Computed values

The reaction SiH3CH3(g) → SiH2CH3* + H* (dissociative adsorption) at the two atoms of one dimer (bare Si and bare Si) on otherwise H-passivated Si(001)-2×1 surface (2.36 nm² surface cell) was studied in transition-state theory on HSE06-D3(BJ)//r2SCAN+rVV10 with a CCSD(T) cluster correction (remark: r2SCAN+rVV10 missed its lab check on barriers), where its common logarithm of the barrier-crossing frequency per free site, in s⁻¹, from the gas at 1 Torr and 400 °C equals 1.7, its common logarithm of the barrier-crossing frequency per free site, in s⁻¹, from the gas at 1 Torr and 600 °C equals 1.7, its common logarithm of the barrier-crossing frequency per free site, in s⁻¹, from the gas at 1 Torr and 800 °C equals 1.8, its common logarithm of the barrier-crossing frequency per free site, in s⁻¹, from the gas at 1 Torr and 1000 °C equals 1.8, its log10 of the rate constant in s⁻¹ from the adsorbed state at 400 °C equals 9.6 and its log10 of the rate constant in s⁻¹ from the adsorbed state at 600 °C equals 10.1.
The reaction BCl3 → BCl2* + Cl* (dissociative adsorption) on bare siloxane-terminated α-quartz SiO2(0001) (1.44 nm² supercell) was studied in transition-state theory on HSE06-D3(BJ)//r2SCAN+rVV10 (remark: r2SCAN+rVV10 missed its lab check on barriers; may be largely strain), where its common logarithm of the reaction rate in s⁻¹ per open site under 1 Torr of reactant gas at 100 °C equals -41.4, its common logarithm of the reaction rate in s⁻¹ per open site under 1 Torr of reactant gas at 200 °C equals -32.5, its common logarithm of the reaction rate in s⁻¹ per open site under 1 Torr of reactant gas at 300 °C equals -26.6, its common logarithm of the reaction rate in s⁻¹ per open site under 1 Torr of reactant gas at 400 °C equals -22.5, its log10 of the rate constant (s⁻¹) for reaction from the adsorbed state at 100 °C equals -35.6 and its log10 of the rate constant (s⁻¹) for reaction from the adsorbed state at 200 °C equals -25.7.